First-principles data

When Li9Mg2GeO3 (P-3m1) is calculated with HSE06, the computed band gap is 0.00 eV. When TiNb3CN3 (P3m1) (+0.8% biaxial strain in the (0001) plane) is calculated with HSE06, the density of states within about 0.2 eV of the Fermi level is 0.338 states/eV per atom. When Pu2O2S (P-3m1) (+2.4% uniaxial strain along [0001], other dimensions held) is calculated with optPBE-vdW, the largest spin moment on one atom is 4.975 μB, the energy relative to the unstrained cell is 4.709 meV/atom and the uniaxial stress, positive in tension is 3.804 GPa. We ran PBEsol on Pd3CoPtNi5 (Pm) and found that its mean distance from the Pd site to its 12 nearest neighbours is 2.608 Å. When CaAl2ZrO6 (R3) is calculated with r2SCAN, the formation energy is -3.45 eV/atom. When CdNi2Al (P4/mmm) is calculated with HSE06, the formation energy is -0.38 eV/atom. When Fe2Ga2O5 (P-3m1) (no spin) is calculated with HSE06, the density of states within about 0.4 eV of the Fermi level is 0.574 states/eV per atom. We ran PBEsol+SOC on UNi2Si2 (P4/nmm) (remark: not the ground state; doubtful) and found that its net magnetic moment is 0.23 μB/atom.